Relaxed structures from a DFT study of the gas-phase protolysis GaHF2 + H2 → GaH2F + HF

They can include metastable forms and fragments. Learned potentials proposed many of the starting structures.

The products' complex (2 F, 1 Ga and 3 H atoms, singlet), relaxed in ωB97X-D3(BJ):
6
pbc="F F F"
Ga -0.596 -0.02 -0.444
F 0.682 0.652 1.24
F 0.979 -0.973 -0.442
H -1.736 -0.792 0.267
H -0.54 1.176 -1.428
H 1.211 -0.043 0.806
